Simulation summary

We ran r2SCAN with HSE06 band edges on V3B2 on InGaP2(001) (remark: this method failed its lab check) and found that its electron barrier is 0.80 eV and its hole barrier is 0.94 eV.
When fluorine interstitial at the NiSi2(110)/Si(110) interface (1.59×10¹⁴/cm²) is calculated with r2SCAN (remark: another sort of site lies lower; a lone dopant may differ; an idealized interface; this method failed its lab check), the electron barrier is 0.17 eV and the hole barrier is 0.61 eV.
We ran HSE06 on S in place of P at the interface of TiN(001) on InP(001) (1.43×10¹⁴ per cm²) (remark: the Fermi level reaches a band edge; an idealized interface; the same calculation in r2SCAN failed its lab check on Si and Ge) and found that its electron barrier is 0.23 eV and its hole barrier is 1.12 eV.
When Ni5Ga3 on AlGaAs2(001) is calculated with r2SCAN with HSE06 band edges (remark: this method failed its lab check), the electron barrier is 0.97 eV and the hole barrier is 0.77 eV.
When the P-3m1 Ti2O(0001)/F-43m CdSe(111)A interface is calculated with r2SCAN+rVV10 with HSE06 band edges (remark: this method failed a lab check: a barrier's change between two metals on one substrate), the electron barrier is -0.48 eV and the hole barrier is 1.87 eV.
We ran r2SCAN+rVV10 with HSE06 band edges on the Fm-3m Fe3Si(100)/P4/nmm ThOTe(001) interface (remark: this method failed a lab check: a barrier's change between two metals on one substrate) and found that its electron barrier is -0.11 eV and its hole barrier is 0.65 eV.
We ran r2SCAN+rVV10 with HSE06 band edges on the Fm-3m HfC(100)/P41212 SiO2(001) interface (remark: this method failed a lab check: a barrier's change between two metals on one substrate) and found that its electron barrier is 3.32 eV and its hole barrier is 4.24 eV.
We ran r2SCAN with HSE06 band edges on VIr3 on GaN(000-1) (remark: this method failed its lab check) and found that its electron barrier is 1.53 eV and its hole barrier is 1.62 eV.
We ran r2SCAN+rVV10 with HSE06 band edges on the Y(0001)–1L MoSSe (S side down) interface (remark: this method failed a lab check: a barrier's change between two contacts, against spectra) and found that its electron barrier is 0.522 eV and its hole barrier is 1.425 eV.
When the Fm-3m NbN(100)/P63/mmc MoS2(0001) interface is calculated with r2SCAN+rVV10 with HSE06 band edges (remark: this method failed a lab check: a barrier's change between two metals on one substrate), the electron barrier is 0.34 eV and the hole barrier is 1.10 eV.
We ran r2SCAN on Sb in place of P at the interface of Au(001) on InP(001) (1.43×10¹⁴ per cm²) (remark: an idealized interface; this method failed its lab check on Si and Ge) and found that its electron barrier is 0.33 eV and its hole barrier is 0.70 eV.
When the I4/mcm Co2B(101)/Immm CsO(011) interface is calculated with r2SCAN+rVV10 with HSE06 band edges (remark: this method failed a lab check: a barrier's change between two metals on one substrate), the electron barrier is 2.45 eV and the hole barrier is 0.77 eV.
We ran r2SCAN with hybrid band edges on a film of Y2O3 on SiGe3 (remark: a learned potential made the glass; this method failed its lab check) and found that its electron barrier is 2.271 eV and its hole barrier is 2.374 eV.
We ran r2SCAN with hybrid band edges on a film of Mg0.9La0.1O1.05 on Ge (remark: a learned potential made the glass; this method failed its lab check) and found that its electron barrier is 2.518 eV and its hole barrier is 2.481 eV.
When PdBi2 on 4H-SiC(000-1) is calculated with r2SCAN with HSE06 band edges (remark: this method failed its lab check), the electron barrier is 1.11 eV and the hole barrier is 2.03 eV.
We ran r2SCAN+rVV10 with HSE06 band edges on the R-3m MoB2(01-12)/I41/amd YVO4(100) interface (remark: this method failed a lab check: a barrier's change between two metals on one substrate) and found that its electron barrier is 0.37 eV and its hole barrier is 4.08 eV.
We ran r2SCAN+rVV10 with HSE06 band edges on the Pm-3m ZrRu(110)/P-4m2 AlGaAs2(112) [zincblende (110)] interface (remark: this method failed a lab check: a barrier's change between two metals on one substrate) and found that its electron barrier is 0.71 eV and its hole barrier is 1.04 eV.
When Nb3Ga on H-terminated diamond(110) is calculated with r2SCAN with HSE06 band edges (remark: this method failed its lab check), the electron barrier is 4.82 eV and the hole barrier is 0.47 eV.
When I-4 Ni3P(110) on Pm-3m BaZrO3(100) is calculated with r2SCAN+rVV10 with HSE06 band edges (remark: this method failed a lab check: a barrier's change between two metals on one substrate), the electron barrier is 1.46 eV and the hole barrier is 3.22 eV.
We ran r2SCAN+rVV10 with HSE06 band edges on the Fm-3m PtIn2(110)/P-3m1 HfS2(0001) interface (remark: this method failed a lab check: a barrier's change between two metals on one substrate) and found that its electron barrier is 0.23 eV and its hole barrier is 1.62 eV.
When the Cmmm Nb5B6(010)/F-43m GaN(100) interface is calculated with r2SCAN+rVV10 with HSE06 band edges (remark: this method failed a lab check: a barrier's change between two metals on one substrate), the electron barrier is 1.06 eV and the hole barrier is 1.95 eV.
When the P-421c Pd4S(100)/P2/c GdTaO4(001) interface is calculated with r2SCAN+rVV10 with HSE06 band edges (remark: this method failed a lab check: a barrier's change between two metals on one substrate; 4f levels left out), the electron barrier is 1.88 eV and the hole barrier is 3.73 eV.
When the P63/mmc Mg(0001)/C2/c CaAl4O7(11-1) interface is calculated with r2SCAN+rVV10 with HSE06 band edges (remark: this method failed a lab check: a barrier's change between two metals on one substrate), the electron barrier is 1.26 eV and the hole barrier is 4.62 eV.
When the Im-3m Ta(110)/Ia-3 Gd2O3(110) interface is calculated with r2SCAN+rVV10 with HSE06 band edges (remark: this method failed a lab check: a barrier's change between two metals on one substrate; 4f levels left out), the electron barrier is 1.15 eV and the hole barrier is 4.24 eV.